First-principles data

According to r2SCAN, RbK2Cu3P2 in No. 166 (uniaxial [11-20] strain of +0.75%) has an orientationally averaged effective hole mass (harmonic average) of 0.838 m_0, an energy relative to the unstrained structure of 0.125 meV per atom and an axial stress under uniaxial loading (tensile positive) of 0.224 GPa.
At the DD-RSH-CAM level, C$_{6}$H$_{2}$F$_{4}$O$_{2}$ in #14 shows a theoretical VBM–CBM gap of 6.57 eV.
At the PBEsol level, Ac2SeH4 in R-3m shows a static relative permittivity of 13.1.
At the MACE-MPA-0 (machine-learned potential) level, bismuth tungstate (Bi$_{2}$WO$_{6}$) in #41 (ε$_{biax}$ = -2% in the (100) plane) shows an energy relative to the unstrained structure of 4.967 meV per atom and a mean biaxial stress (tension positive) of -2.851 GPa.
At the rSCAN level, Ti2InN in R3m (-4.5% biaxial strain in the (11-20) plane) shows a near-Fermi-level density of states (DOS, window half-width ≈ 0.2 eV) of 0.492 states/eV per atom and a mean Fermi velocity ⟨v$_{F}$⟩ of 3.068 10⁵ m/s.
At the LDA level, Mn$_{5}$Fe$_{2}$Co$_{3}$ in #123 (ε$_{biax}$ = +2% in the (100) plane) shows a spin polarization near the Fermi level of 76.07 % and a maximum local spin moment of 2.886 Bohr magnetons.
According to SCAN+rVV10, GaSeF in C2/m has an average volume per atom of 19.0 Å³ per atom.
At the r2SCAN level, TlC4O2F2 in P-1 (+1.5% uniaxial strain along [010], other dimensions held) shows an average nearest-neighbor distance of 1.484 Å, a minimum first-shell distance around Tl of 2.785 Å and a d$_{max}$ from Tl to its first coordination shell of 3.302 Å.